Simulation summary

- La₂GeI₂ in R-3m, no. 166, 2D form, 3 layers: HISS calculated E_gap 0.85 eV